Calculated properties

non-crystalline Ga-Zn oxide of metal composition Ga:Zn = 2:1, O atom (neighbours Ga at 1.90 Å (which has 3 O), Ga at 1.93 Å (5 O), Zn at 2.12 Å (4 O), Ga at 2.14 Å (5 O); 3.04 Å from the defect) at an O vacancy holding one H (charge 0; as H on metal; the missing O was bonded to 2 Ga and 2 Zn; nearest metals Ga at 1.8 Å, Ga at 2.0 Å, Zn at 2.1 Å, Zn at 2.7 Å and Zn at 2.8 Å) by LAK on r2SCAN geometries (remark: a learned potential made the glass; this form is never the stable one in HSE06) → atomic s spin population ρ_s in the PAW sphere 0.009 electrons, n_p↑ − n_p↓ within the atomic PAW sphere 0.066 electrons
a-InGaZnO4 (cooling rate 3 K/ps), H atom (neighbours Zn at 1.57 Å (which has 3 O), Zn at 1.80 Å (3 O); nearest O at 2.19 and 2.84 Å) at an O vacancy holding one H (charge 0; as H on metal; the missing O was bonded to 2 In and 1 Zn; nearest metals In at 1.9 Å, In at 2.1 Å, Zn at 2.1 Å, Ga at 3.3 Å and Zn at 3.4 Å) by HSE06 on r2SCAN geometries (remark: a learned potential made the glass; it may ionize in a larger cell; this form is never the stable one in HSE06) → atomic s spin population ρ_s in the PAW sphere 0.018 electrons
amorphous In-Ga-Zn oxide (In:Ga:Zn = 1:1:4), In atom (neighbours O at 2.06, 2.11, 2.13, 2.25, 2.29 and 2.62 Å; nearest metal Ga at 2.92 Å; 5.06 Å from the defect) at an O vacancy holding one H (charge 0; as H on metal; the missing O was bonded to 2 Ga and 2 Zn; nearest metals Ga at 1.8 Å, Zn at 1.8 Å, Zn at 2.5 Å, Ga at 2.6 Å and Zn at 3.3 Å) by r2SCAN (remark: a learned potential made the glass; it may ionize in a larger cell; this form is never the stable one in HSE06) → atomic s spin population ρ_s in the PAW sphere 0.003 electrons, n_p↑ − n_p↓ within the atomic PAW sphere 0.001 electrons, d-orbital spin population in the atom's PAW sphere 0.000 electrons
amorphous In-Ga-Zn-O (In:Ga:Zn = 5:1:6), Ga atom (neighbours O at 1.79, 1.84 and 1.89 Å; nearest metal Zn at 2.78 Å; 1.64 Å from the defect) with the most spin in its sphere at an O vacancy holding one H (charge 0; as H on metal; the missing O was bonded to 1 In, 1 Ga and 2 Zn; nearest metals Ga at 1.6 Å, In at 2.0 Å, Zn at 2.6 Å, Zn at 2.7 Å and Zn at 2.7 Å) by r2SCAN (remark: a learned potential made the glass; it may ionize in a larger cell; this form is never the stable one in HSE06) → atomic s spin population ρ_s in the PAW sphere 0.059 electrons, n_p↑ − n_p↓ within the atomic PAW sphere 0.080 electrons, d-orbital spin population in the atom's PAW sphere 0.009 electrons
amorphous In-Zn oxide (In:Zn = 2:1), O atom (neighbours Zn at 2.09 Å (which has 5 O), Zn at 2.14 Å (5 O), In at 2.22 Å (6 O), In at 2.25 Å (5 O); 2.76 Å from the defect) at an O vacancy with one H 3.6 Å away (charge 0; as H on metal; the missing O was bonded to 3 In; the metals nearest to the vacant site are In at 2.0 Å, In at 2.0 Å, In at 2.7 Å, In at 3.4 Å and In at 3.5 Å) by LAK on r2SCAN geometries (remark: a learned potential made the glass; it may ionize in a larger cell; this form is never the stable one in HSE06) → atomic s spin population ρ_s in the PAW sphere 0.005 electrons, n_p↑ − n_p↓ within the atomic PAW sphere 0.053 electrons